Computed values

Formula & Symmetry & System & Method & Result & measured \\
\hline
tetragonal Mg$_{2}$GdAg & I4/mmm, #139 & Zn-on-Mg substitution (ZnMg), 1 in 16 & DFT-PBEsol & cell parameter a 4.917 Å; lattice parameter c 6.990 Å; average distance from the dopant site to its 8 nearest neighbors 2.929 Å; volumetric strain based on volume per atom -0.950 % & - \\
rock-salt GaTe & Fm$\bar{3}$m, #225 & - & DFT (r2SCAN) & cell parameter a 5.862 Å; ρ 6.505 g/cm^3; mean nearest-neighbor separation 2.931 Å; minimum nearest-neighbour distance 2.931 Å & GaTe (monoclinic, C2/m): density = 5.44 g/cm³ \\
delafossite CuGaO$_{2}$ & R$\bar{3}$m, #166 & Sb-on-Ga substitution (SbGa), 25% Sb & hybrid DFT (HSE06) & cell parameter a 3.140 Å; lattice parameter c 17.17 Å; average distance from the dopant site to its 6 nearest neighbors 2.233 Å; volumetric strain based on volume per atom 10.73 % & - \\
Ga2Al3AsSb4 & P1 & Zn substituting for Al (site 2 of 3), 1 in 12 & DFT (r2SCAN) & cell parameter a 4.271 Å; b lattice parameter 6.061 Å; lattice parameter c 11.35 Å; average distance from the dopant site to its 4 nearest neighbors 2.581 Å; volumetric strain based on volume per atom -0.368 % & - \\
trigonal PtPdTe$_{3}$Se & P3m1, #156 & - & r2SCAN+D3(BJ) & cell parameter a 3.984 Å; lattice parameter c 10.18 Å; ρ 9.058 g/cm^3; mean nearest-neighbor separation 2.657 Å; mean layer spacing 10.18 Å & - \\
monoclinic MgY$_{2}$HfO$_{6}$ & P2$_{1}$/c, #14 & - & hybrid DFT (HSE06) & cell parameter a 5.390 Å; b lattice parameter 5.657 Å; lattice parameter c 9.502 Å & - \\
rhombohedral Pt$_{2}$AgCu$_{4}$ & R3m, #160 & - & DFT (r2SCAN) & cell parameter a 2.706 Å; lattice parameter c 44.96 Å; ρ 13.15 g/cm^3; mean nearest-neighbor separation 2.566 Å; minimum nearest-neighbour distance 2.488 Å & - \\
orthorhombic ordered Sn$_{0.25}$Ge$_{0.625}$Si$_{0.125}$ & Pmm2, #25 & Sb-on-Si substitution (SbSi), 1 in 4 & DFT (r2SCAN) & cell parameter a 4.192 Å; b lattice parameter 4.198 Å; lattice parameter c 11.84 Å; average distance from the dopant site to its 4 nearest neighbors 2.758 Å; volumetric strain based on volume per atom 2.679 % & - \\